When Li2Pt2In(0001) (R-3m, rhombohedral) is calculated with PET-MAD, the MLIP molecular adsorption energy of CO2 (MLIP-relaxed structures) is -1.78 eV.